{"compound": "tetragonal ordered Mg0.2Cd0.8S", "space_group": "I-4, no. 82", "method": "DFT (PBEsol)", "hole mass (harmonic mean over directions) [m_e]": 0.368}
{"compound": "orthorhombic Fe4SrBaSe6", "space_group": "Amm2, no. 38", "system": "spins ferromagnetic", "method": "hybrid DFT (HSE06)", "largest spin moment on one atom [μB]": 3.469}
{"compound": "monoclinic ordered Ge0.5Si2.5N4", "space_group": "Pm, no. 6", "system": "+1% biaxial strain in the (010) plane, other dimensions held", "method": "HSE06@PBE", "theoretical band gap [eV]": 5.46}
{"compound": "hexagonal NbLuSe4", "space_group": "P-6m2, no. 187", "system": "-0.5% biaxial strain in the (0001) plane", "method": "r2SCAN+D3(BJ)", "density of states within about 0.2 eV of the Fermi level [states/eV per atom]": 1.031}